Task: estimate the GGA-PBEsol result for the band of the Si-O stretch of OH bonded to Si (mixed with the motion of the slab's own bonds; the lower in wavenumber of 2 such; 3 modes per cell) on amorphous SiO2 surface model (OH coverage = 4.1 nm⁻²) (1.5 nm² supercell) (remark: such values missed their lab check in r2SCAN+rVV10; one small patch, and a learned potential made the glass).
Answer: ω_harm (intensity-weighted mean) 914 1/cm

Q: What does GGA-PBEsol give for the band of the bend of CH bonded to two C and Hf (mixed with the skeletal bend at CH bonded to two C and Hf; the 6th highest in wavenumber of 6 such; 4 modes per cell) at the reacting site after the step HfCp(NMe2)3 → Hf(C5H5)(NMe2)2* + NMe2* on clean Si(100)-p(2×2) with buckled dimers (1.2 nm² supercell) (remark: the product may have lower forms)?
A: The ω_harm (intensity-weighted mean) is 806 1/cm.

Task: estimate the rev-vdW-DF2 result for the band of the symmetric C-H stretch of CH2 bonded to C and Si (mixed with the symmetric C-H stretch of CH3 bonded to O; one mode per cell) at the reacting site after the step N-H* + Si(nPr)(OMe)3 → N-Si(nPr)(OMe)2* + MeOH on β-Si3N4(0001) with 6.0 NH2 and 6.0 NH per nm² (1.5 nm² cell) (remark: such values missed their lab check in r2SCAN+rVV10; the product may have lower forms).
Answer: harmonic normal-mode frequency 2901 1/cm

Q: What does r2SCAN+rVV10 give for a gain peak (mostly the symmetric C-H stretch of CH3 bonded to Si; the higher in wavenumber of 2 such) in the infrared difference spectrum (after less before, reacting groups only, field normal to the surface, 20 cm-1 line width) of the step O-H* + SiMe3(NMe2) → O-SiMe3* + HNMe2 on Si0.5Ge0.5(100), with OH on each dimer's Si and H on its Ge, on alternate sides of the row (1.2 nm² cell) (remark: one random arrangement of the alloy; the product may have lower forms)?
A: The harmonic normal-mode frequency is 3016 1/cm.

Task: estimate the GGA-PBEsol result for the band of the C-H stretch of CH3 bonded to N (the 3rd highest in wavenumber of 6 such; one mode per cell) at the reacting site after the step Hf(NMe2)4 → Hf(NMe2)3* + NMe2* on bare AlN(10-10) (0.9 nm² cell) (remark: the product may have lower forms).
Answer: harmonic normal-mode frequency 3008 1/cm

Q: What does r2SCAN+rVV10 give for the band of the rock of CH3 bonded to Si (the highest in wavenumber of 3 such; 3 modes per cell) at the reacting site after the step O-H* + SiMe3(NMe2) → O-SiMe3* + HNMe2 on amorphous HfO2 surface model (OH coverage = 6.7 nm⁻²) (1.2 nm² supercell) (remark: such values missed their lab check in r2SCAN+rVV10; one small patch, and a learned potential made the glass; the product may have lower forms)?
A: The ω_harm (intensity-weighted mean) is 844 1/cm and the ν̃_harm with H replaced by ²H is 724 1/cm.

Q: What does r2SCAN+rVV10 give for a loss peak (mostly the O-H stretch of weakly hydrogen-bonded OH bonded to Ga and In) in the infrared difference spectrum (after less before, reacting groups only, field normal to the surface, 20 cm-1 line width) of the step O-Si(SiCl3)Cl2* + H2O → O-Si(SiCl3)Cl(OH)* + HCl (earlier: Si2Cl6 binds at O-H and loses Cl as HCl; SiCl3 = trichlorosilyl) on amorphous InGaZnO4 surface model (OH coverage = 6.9 nm⁻²) (1.2 nm² supercell) (remark: such values missed their lab check in r2SCAN+rVV10; one small patch, and a learned potential made the glass; the product may have lower forms)?
A: The harmonic normal-mode frequency is 3708 1/cm.

Q: What does GGA-PBEsol give for the band of the Si-H stretch of SiH bonded to Cl and two Ir (one mode per cell) at the reacting site before the step SiH2Cl* → SiH2* + Cl* (earlier: SiH2Cl2 dissociates at its bond to Cl) on bare Ir(111) (1.0 nm² cell) (remark: such values missed their lab check in r2SCAN+rVV10; one H had left the Si atom beforehand, which the equation doesn't show)?
A: The harmonic normal-mode frequency is 2153 1/cm.

Q: What does rev-vdW-DF2 give for the band of the symmetric C-H stretch of CH3 bonded to C (2 modes per cell) at the reacting site before the step ZnEt* → Zn* + Et* (earlier: ZnEt2 dissociates at its bond to Et) on clean Ru(0001) surface (1.0 nm² supercell) (remark: such values missed their lab check in r2SCAN+rVV10)?
A: The ω_harm (intensity-weighted mean) is 2906 1/cm.

Q: What does GGA-PBEsol give for the band of the symmetric Ru-C stretch of CH bonded to two C and Ru (one mode per cell) at the reacting site after the step O-H* + RuCp2 → O-Ru(C5H5)* + CpH on α-Al2O3(0001) (hydroxylated, bridging OH: 15.3 nm⁻²) (1.4 nm² supercell) (remark: such values missed their lab check in r2SCAN+rVV10; the product may have lower forms; less sure, as it couples to atoms that were held)?
A: The harmonic normal-mode frequency is 431 1/cm.

Task: estimate the GGA-PBEsol result for the band of the rock of CH3 bonded to In (the 3rd highest in wavenumber of 3 such; 2 modes per cell) at the reacting site after the step InMe3 → InMe2* + Me* on clean Rh(111) surface (1.0 nm² supercell) (remark: such values missed their lab check in r2SCAN+rVV10; the product may have lower forms).
Answer: ω_harm (intensity-weighted mean) 610 1/cm

Q: What does rev-vdW-DF2 give for the band of the antisymmetric Si-C stretch of CH3 bonded to Si (mixed with the rock of CH3 bonded to Si; 2 modes per cell) at the reacting site after the step O-H* + SiMe3(NMe2) → O-SiMe3* + HNMe2 on hydroxylated wurtzite ZnO(0001), with 5.6 bridging OH per nm² (1.1 nm² cell) (remark: such values missed their lab check in r2SCAN+rVV10; the slab has an unscreened polarization field; the product may have lower forms)?
A: The ω_harm (intensity-weighted mean) is 649 1/cm.

Q: What does PBEsol at r2SCAN's lattice give for a nearest-neighbor Sn(Ga)–F(i) pair in GaN (gallium mononitride) (charge 0, Cs symmetry, local vibrational mode: the 2nd highest of 6, mostly of atoms other than the defect's F)?
A: The mode frequency (harmonic) is 772 1/cm.

Q: What does r²SCAN give for N(S) in 2H-tungsten(IV) sulfide (2H polytype, at the measured lattice, charge -1, C3v symmetry, local vibrational mode: the 3rd highest of 3, mostly of atoms other than the defect's N, in a phonon gap) (remark: its lab check passed, but had no case like this)?
A: The mode frequency (harmonic) is 203 1/cm.

Task: estimate the r²SCAN result for a nearest-neighbor Si(La)–V(O) pair in A-lanthanum sesquioxide (charge +2, at a 6-fold site of O, C1 but nearly Cs symmetry, local vibrational mode: the 2nd highest of 4, mainly a stretch of O-Si) (remark: its lab check passed, but had no case like this).
Answer: mode frequency (harmonic) 851 1/cm, harmonic wavenumber for ²⁸Si → ³⁰Si isotopic substitution at the Si atom of the defect 838 1/cm and harmonic wavenumber after ¹⁶O → ¹⁸O isotopic substitution of one oxygen atom 1.65 Å from the defect's silicon 838 1/cm

Q: What does RPBE at r2SCAN's lattice give for B on Si's site next to Mg on Si's site in 4H-SiC [P63mc] (4H polytype, charge -1, C1 symmetry, local vibrational mode: the 2nd highest of 3, in a phonon gap) (remark: its lab check passed, but had no case like this; the ground state's spin is unsure)?
A: The mode frequency (harmonic) is 690 1/cm.